DFT results

With RPBE, we obtain for MoPt2-type WPt₂ (remark: not checked against measurements) an aa component of the squared intraband plasma frequency, (ħω_p,aa)² of 61.0 eV², a square of the intraband plasma energy along the b axis of 23.8 eV² and a ħ²ω_p² (Drude, E ∥ c) of 14.3 eV².
Calculations on a Zr atom (bonded to 5 O at 1.94 to 2.16 Å; 2.0 Å from the defect's centre; 1.3 Å into the amorphous Hf0.5Zr0.5O2 from the interface) at an O vacancy (charge +2; 0.3 Å into the amorphous Hf0.5Zr0.5O2 from the interface) in a stack of a-Hf₀.₅Zr₀.₅O₂-coated a-SiO₂ with PBEsol ΔSCF on HSE06 geometries (remark: atoms' shifts narrowly missed their lab check; one small model of the interface; includes a wider rearrangement of the stack; atoms move off their sites) yield a defect-induced shift in the Zr 3d binding energy of the same atom of 0.97 eV, a Zr 3d chemical shift due to initial-state effects, relative to the same atom in the defect-free system of 1.08 eV and a Zr 3d chemical shift due to final-state effects, relative to the same atom in the defect-free system of -0.11 eV.
Calculations on H interstitial near the Si₂N₂O–Si(001) interface (on the a-Si₂N₂O side, 0.1 Å from interface 2, bonds: 1 N at charge +1, 1 Si at charge -1) with hybrid DFT (HSE06) (remark: one site in one model; one charge is only metastable; its depth differs with its charge; this method missed its lab check; includes rebonding) yield a defect level for the vertical transition from charge 0 to +1, measured from the silicon valence band edge of 0.03 eV, a structural relaxation energy after vertical charging, q = 0 to q = +1 of 1.45 eV and an offset ΔQ of the potential energy minima in the configuration coordinate diagram, +1/0 of 6.1 amu^½ Å.
With RPBE//r2SCAN+rVV10, we obtain for the reaction HBr(g) → Br(surface) + 1/2 H2(g) on initially clean InP(110) after adsorption of 5.4 Br atoms per nm² (1.47 nm^2 surface supercell) (remark: r2SCAN+rVV10 missed its lab check on metals; a rebuilt layer, which a real surface needn't reach) a mean ΔE_rxn from zero up to this coverage of -0.76 eV.
With ωB97X-D3(BJ), we obtain for the product complex of the gas-phase protolysis NbCp(CO)4 + CH3OH → Nb(CH3O)(CO)4 + CpH (spin-zero state) an entropy with respect to the infinitely separated reactants (298 K, 1 bar) of -163.6 J/(mol K) and a Hirshfeld charge of the first reactant fragment of 0.28 e.
Calculations on interstitial H near the pseudomorphic Al₀.₅Ga₀.₅N/GaN(0001) interface (0.1 Å into the Al0.5Ga0.5N from interface 2, the N face, (000-1), of GaN against Al0.5Ga0.5N, bonded to 1 Ga + 1 N at charge +1, bonded to 2 Al + 1 Ga at charge -1) with HISS (remark: one site in one model; the same calculation in HSE06 missed its lab check) yield an energy of the +1/-1 transition level relative to the valence-band edge of GaN of 3.13 eV.
With harmonic transition-state theory on r2SCAN+rVV10//rev-vdW-DF2, we obtain for the reaction Ti(N(CH3)2)2Cl2* → Ti(CH3NCH2)(N(CH3)2)Cl2* + H* on Al-terminated γ-TiAl(110) precovered with 5.8 C2H5 per nm² (cell cross-section 1.37 nm^2) (remark: the same calculation in rev-vdW-DF2 missed its lab check on clean surfaces' barriers; the surface itself rearranges; the energy of spin polarization is rev-vdW-DF2's; may include a further rebuilding of the surface; the slab's lower magnetic state isn't used; may be too fast, as any rise to the separated fragments isn't counted) a log10 of the forward rate constant in s⁻¹ at 200 °C of -8.6, a log10 of the forward rate constant in s⁻¹ at 300 °C of -5.0, a log10 of the forward rate constant in s⁻¹ at 400 °C of -2.4 and a log10 of the reactive sticking probability at 300 °C, assuming no blocking by the layer of -17.8.
Calculations on Zn₀.₆₇Mg₀.₃₃O in the NaCl (B1) structure with 8.33% lanthanum on the metal sites and compensating metal vacancies on 4.17% of them (fully relaxed, single Zn₂₆Mg₁₆La₄O₄₈ SQS) with DFT (PBEsol) (remark: the same calculation in r2SCAN+rVV10 missed its lab check; a harder search found a lower structure) yield an energy above the wurtzite phase of 62.1 meV per formula unit.
Calculations on Ta dissolved in Si2 Zr1 (Cmcm, orthorhombic) (rich limits from the elemental reference phases or the onset of spontaneous vacancy formation, neglecting secondary compound phases) with RPBE on r2SCAN geometries (remark: not checked against measurements) yield a Zr-rich equilibrium activation enthalpy of interstitial diffusion, with its most stable site as the zero of energy of 3.82 eV and a Si-rich equilibrium activation enthalpy of interstitial diffusion, with its most stable site as the zero of energy of 5.22 eV.
Calculations on a surface Ti atom (bonded to 5 O, and to S of the adsorbate; 0.7 Å below the adsorbate-free surface's top heavy atom) beside intact adsorbed EtSH on clean (101) face of TiO₂ in the anatase structure (at a coverage of 0.86/nm²) with r2SCAN+rVV10 yield a distance from Ti to its nearest bonded O neighbour of 1.83 Å, a largest bonded Ti–O distance of 2.05 Å and a surface–adsorbate Ti–S bond length of 2.71 Å.
With hybrid DFT (HSE06), we obtain for H in an interstitial position (Hᵢ) in h-BN (P6₃/mmc, hexagonal) (total spin moment of 0 μB in the +1 charge state and 1 μB in the 0 charge state) (remark: one charge is never the lowest (negative U); such energies were too low in their lab check) a vertical emission energy for radiative capture of an electron by the defect in charge state +1 of 0.64 eV, a vertical electron photoionization energy of the defect in charge state 0 of 5.08 eV, a photon energy of vertical emission on hole capture at charge 0, if radiative of 0.47 eV and a vertical photoionization energy for hole emission from charge state +1 of 4.90 eV.
Calculations on a threefold-coordinated Ge with two Si and one Ge neighbours and an unpaired dangling bond, near SiO₂ on relaxed Si₀.₅Ge₀.₅(001) (0.5 Å into the Si0.5Ge0.5 from interface 2, total charge 0, reaction: Ge-H + NH3 → Ge-NH2 + H2) with hybrid DFT (HSE06) (remark: one path at one site in one model; the bonds that change differ from those named; an end point may not be fully relaxed; not checked against measurements) yield an Ea,fwd of 1.52 eV, a reverse reaction barrier of 0.25 eV and an energy difference between final and initial states, E_f − Ei of 1.26 eV.
With r2SCAN molecular dynamics, we obtain for the recoil ejection of Cl from the surface of clean Cu(100) surface after addition of 7.9 Cl/nm² (Cl recoil perpendicular to and away from the surface, outermost site, 4 Cl–Cu surface bonds, cell area 1.01 nm², 0 K) (remark: this method missed its lab check on differences between elements' cohesive energies; the fragment may still share charge with the slab where its flight was stopped; from the kinematics of one elastic head-on hit from behind, so not a sputtering threshold) a minimum He ion energy needed to transfer the threshold recoil energy of 9.36 eV, a minimum Ne ion energy needed to transfer the threshold recoil energy of 3.69 eV, a minimum Ar ion energy needed to transfer the threshold recoil energy of 3.42 eV, a minimum Kr ion energy needed to transfer the threshold recoil energy of 4.08 eV, a minimum Xe ion energy needed to transfer the threshold recoil energy of 5.10 eV and a critical electron-beam energy for recoil ejection of 52.4 keV.
With PBEsol on r2SCAN geometries, we obtain for Si diffusion via vacancies in B2 Hf1 (P6/mmm, hexagonal) (Hf-site substitutional–vacancy pair, vacancy also on the Hf site) (remark: the same calculation in r2SCAN missed its lab check; may not be converged with the cell's size) an activation energy for diffusion with a frozen-in vacancy concentration of 3.97 eV.
Calculations on the reaction Hf(NH2)2* + 2 Cl* → Hf vacancy + HfCl2(NH2)2(g) at a top Hf atom (originally bonded to 4 O and 3 Cl) on surface-chlorinated monoclinic HfO₂(1̄11) (Cl coverage: 9.2 atoms/nm²) (1.31 nm^2 surface supercell) with r2SCAN+rVV10 (remark: not checked against measurements; includes the strain of a crowded layer; may include a rearrangement of the surface) yield an etch product desorption energy of 3.18 eV.
With PBEsol on HSE06 geometries, we obtain for a Sc dopant on a Mg site paired with a B dopant on a Mg site (ScMg–BMg) in Mg1 O1 (charge -1, spin 1/2, about Cs symmetry, nucleus: O with 5 Mg at 1.96 to 2.06 Å, 2.73 Å from the atom with the most spin, mean of 2 alike) a ¹⁷O isotropic hyperfine coupling constant of -39.9 MHz, an electron–nuclear dipolar coupling constant T for ¹⁷O (A∥ = A_iso + 2T) of -4.15 MHz, a ¹⁷O nuclear quadrupole coupling e²Qq/h of 1.30 MHz and a ∫(ρ↑ − ρ↓) dV over the atom's Voronoi cell of 0.037 electrons.